Calculated properties

Calculations on orthorhombic Ga$_2$AlP$_3$ (C222) (ε$_{biax}$ = -1.5% in the (010) plane) with DFT (PBE) yield a unit-cell edge length a of 5.425 angstrom, a cell parameter along the b axis of 16.74 angstrom, a cell parameter along the c axis of 5.419 angstrom, a calculated density of 3.501 g/cm³, an average nearest-neighbor distance of 2.368 angstrom and a minimum distance from Al to its nearest neighbors of 2.366 angstrom.
With PET-OMAD-S (machine-learned potential), we obtain for orthorhombic ordered AlP$_{0.75}$As$_{0.25}$ (Amm2) a ΔE$_f$ of -0.5 eV per atom.